First-principles data

| compound | system | theory | remark | energy barrier measured from the isolated adsorbed reactants [eV] |
|---|---|---|---|---|
| reaction H2O* + O* → 2 OH* on Al/Cu-terminated θ-CuAl2(101) | - | r2SCAN+rVV10//rev-vdW-DF2 | the same calculation in rev-vdW-DF2 missed its lab check | 0.09 |
| elementary step MoO2F2* + Si* ⟶ MoO2F* + SiF* on Si-precovered Mo(110) at 10.7 Si per nm² | supercell area of 1.12 nm² | optB88-vdW//rev-vdW-DF2 | the same calculation in rev-vdW-DF2 missed its lab check on clean surfaces' barriers; the surface itself rearranges; an adsorbed state may be short-lived | 0.49 |
| reaction Zr(CH3CH(CH2)CH3)Br3* + H* → ZrBr3* + CH3CH(CH3)CH3* on Al-terminated D023-ZrAl3(110) | - | r2SCAN+rVV10//rev-vdW-DF2 | the same calculation in rev-vdW-DF2 missed its lab check | 0.79 |
| Rh(CH2CHCH2)3* + O* → Rh(CH2CHCH2)2* + CH2CHCH2O* on Rh(111) | - | r2SCAN+rVV10//rev-vdW-DF2 | the same calculation in rev-vdW-DF2 missed its lab check; a lower path, on which other bonds change too, may exist; the barrier may be far too high, as the path may not begin at the reactant's lowest pose; only an estimate, as no saddle converged; the slab's lower magnetic state isn't used | 0.84 |